Computed values

Compound; Symmetry; System; Theory; Result
SnSi7C2; Cm, monoclinic; -1.6% biaxial strain in the (001) plane; GFN1-xTB (tight binding); density of states within about 0.2 eV of the Fermi level 0.061 states/eV per atom
RuNiCo4; C2/m, monoclinic; on the lattice of RuIrCo4; HSE06; "density of states within about 0.2 eV of the Fermi level 0.323 states/eV per atom; spin polarisation near the Fermi level -35.96 %; largest spin moment on one atom 2.291 μB"
TaTi2S2Se4; P3m1, trigonal; -; v2-sregTM; density of states within about 0.2 eV of the Fermi level 0.370 states/eV per atom
MoCu3; Pmmn; on the lattice of MoNi3; LDA; density of states within about 0.2 eV of the Fermi level 0.842 states/eV per atom
V6CrRu; Cmmm, orthorhombic; at 5 GPa; r²SCAN-L; density of states within about 0.2 eV of the Fermi level 1.102 states/eV per atom
Pd3S; Cmcm, orthorhombic; -; WC; density of states within about 0.2 eV of the Fermi level 0.386 states/eV per atom
Hf4PtPd; P4/mmm, tetragonal; -; r2SCAN; density of states within about 0.2 eV of the Fermi level 0.532 states/eV per atom
HfVS4; P-3m1, trigonal; -; r²SCAN+D3(BJ)-ATM; "density of states within about 0.2 eV of the Fermi level 0.287 states/eV per atom; spin polarisation near the Fermi level 91.70 %; largest spin moment on one atom 1.177 μB; orbital moment of the most magnetic element -0.016 μB"
MoRuAl; P-6m2; -; LDA; "density of states within about 0.2 eV of the Fermi level 0.639 states/eV per atom; mean Fermi velocity 4.969 10⁵ m/s"
La4SnTe4; C2/m; -; PBEsol; density of states within about 0.2 eV of the Fermi level 0.149 states/eV per atom
WReSeS3; -; atomically thin sheet, +1% uniaxial strain along a shortest lattice vector; TASK; density of states within about 0.2 eV of the Fermi level 0.515 states/eV per atom
Cu6GaSb; Pmm2, orthorhombic; at 10 GPa; r2SCAN; density of states within about 0.2 eV of the Fermi level 0.246 states/eV per atom